{"formula": "La-Rh-Co compound La8Rh5Co", "sg": "I-4", "xc": "WC", "density of states within about 0.4 eV of the Fermi energy [states/eV per atom]": 0.601}
{"formula": "Sr-Ca-Mg compound Sr14CaMg", "sg": "P4/mmm", "case": "neutral Mg on the Sr site (Mg_Sr) (site 3 of 5), 32-atom cell", "xc": "HSE06", "density of states within about 0.4 eV of the Fermi energy [states/eV per atom]": 1.036}
{"formula": "hafnium niobium nitride Hf3NbN4", "sg": "R-3m", "xc": "HISS", "remark": "doubtful", "density of states within about 0.4 eV of the Fermi energy [states/eV per atom]": 0.274}
{"formula": "tantalum tungsten molybdenum selenide TaW2MoSe8", "sg": "Cm", "case": "substitutional Te impurity at the Se site (Te_Se) (site 8 of 8), 12.5% Te", "xc": "r²SCAN+D3(BJ)-ATM", "density of states within about 0.4 eV of the Fermi energy [states/eV per atom]": 0.240}
{"formula": "MgTiPd", "sg": "P4/nmm", "xc": "r2SCAN", "remark": "doubtful", "density of states within about 0.4 eV of the Fermi energy [states/eV per atom]": 0.496}
{"formula": "tantalum tungsten molybdenum silicide Ta2W2MoSi10", "sg": "Fmm2", "case": "substitutional Sn impurity at the Ta site (Sn_Ta) (site 1 of 2), 1 in 6", "xc": "r²SCAN+SOC", "density of states within about 0.4 eV of the Fermi energy [states/eV per atom]": 0.172}
{"formula": "tantalum molybdenum boride TaMo2B2", "sg": "P4/mbm", "case": "substitutional Al impurity at the B site (Al_B), 1 in 12", "xc": "LDA", "density of states within about 0.4 eV of the Fermi energy [states/eV per atom]": 0.451}
{"formula": "indium gallium aluminum oxide InGaAl3O8", "sg": "Cm", "xc": "r2SCAN", "density of states within about 0.4 eV of the Fermi energy [states/eV per atom]": 0.414}
{"formula": "6H-BaRuO3", "case": "substitutional La impurity at the Ba site (La_Ba) (site 1 of 2), 1 in 6", "xc": "r2SCAN", "density of states within about 0.4 eV of the Fermi energy [states/eV per atom]": 0.612}
{"formula": "hexagonal ZrO", "case": "substitutional Lu impurity at the Zr site (Lu_Zr) (6-fold site), 1 in 18", "xc": "r²SCAN-L", "density of states within about 0.4 eV of the Fermi energy [states/eV per atom]": 0.134}
{"formula": "Ba5InAl5", "sg": "P-6m2", "case": "neutral Ba vacancy (5-fold site), 33-atom cell", "xc": "LDA", "density of states within about 0.4 eV of the Fermi energy [states/eV per atom]": 0.686}
{"formula": "Sc3S4", "sg": "P-1", "xc": "rVV10", "density of states within about 0.4 eV of the Fermi energy [states/eV per atom]": 0.322}